Computed values

[r²SCAN+rVV10] (100) surface of non-polar orthorhombic (Pbcn) ZrO2, with water at a chemical potential of -1.5 eV from a free molecule's energy at 0 K, lowest termination found (remark: this method missed its lab check; the Pbcn crystal isn't quite a minimum): surface energy = 1.51 J/m²
[r²SCAN+rVV10] (011) facet of polar orthorhombic Hf0.5Zr0.5O2 (space group Pca21), polar axis c, with water at a chemical potential of -1.0 eV from a free molecule's energy at 0 K, lowest termination found, mean of both sides, with H⁺ taken off on the polarization's positive face and H⁺ added on its negative one (remark: this method missed its lab check): surface energy = 1.19 J/m²
[r²SCAN+rVV10] the (101) surface of rutile (P42/mnm) TiO2, with water at a chemical potential of -1.0 eV from a free molecule's energy at 0 K, lowest termination found (remark: this method missed its lab check): surface energy = 1.01 J/m²
[r²SCAN+rVV10] (011) surface of non-polar orthorhombic (Pbcn) HfO2, with water at a chemical potential of -1.0 eV from a free molecule's energy at 0 K, lowest termination found (remark: not checked against measurements): surface energy = 2.07 J/m², water coverage = 0 H2O per nm²